Calculated properties

crystal  system  method  pull-back force on CuH at 145.28 fs [eV/Å]  pull-back force on CuH at 192.39 fs [eV/Å]
initially bare Cu(111), then modified (added H: 1.5 per nm²)  recoil ejection of CuH from the surface, kick along the outward normal to the group CuH as a whole with ligands that it shared with its neighbours, which has 9 Cu-Cu and 2 H-Cu bonds to the surface and whose Cu lies 0.96 Å below the highest atom, 0.66 nm² cell at 0 K, one trajectory after a recoil of 4.856 eV  r²SCAN molecular dynamics  0.50  0.26